Task: estimate the r²SCAN result for Y4NS3 (I4/mmm).
Answer: phonon-limited basal-plane resistivity at room temperature 32.83 μΩ-cm, phonon contribution to the c-axis resistivity at room temperature 46.26 μΩ-cm, total EPC strength λ 0.721 and electron mean free path at room temperature 4.451 nm

Q: What does rVV10 give for Mo2PtS6 (C2/m)?
A: The GH is 31.92 GPa, the isotropic Young's modulus in the Voigt–Reuss–Hill (VRH) scheme is 80.04 GPa and the Poisson's ratio (Voigt–Reuss–Hill average) is 0.254.

Task: estimate the r²SCAN result for Fr3At2IBr3Cl3 (Cm).
Answer: cell volume per atom 40.8 Å3/atom

Task: estimate the r²SCAN result for InAlBSb3 (Cm).
Answer: elastic-constant Debye temperature TD 287.7 K

Q: What does HSE give for ordered Ga0.25In0.75As0.75Sb0.25 (P3m1)?
A: The ΔEf is -0.29 eV atom⁻¹.

Q: What does optB88-vdW give for Lu3Sc3TaO12 (R3) (remark: doubtful: it includes the strain energy of another functional's geometry)?
A: The ΔEf is -3.65 eV atom⁻¹.

Q: What does MS2 give for RuGa2 (Fddd) (under 4.5 GPa)?
A: The cell volume per atom is 13.5 Å3/atom.

Task: estimate the LDA result for LaAlTe2 (Pm) ([001] axis strained uniaxially by -3.6%).
Answer: strain energy Es 12.56 meV per atom and uniaxial tensile stress (negative in compression) -4.118 GPa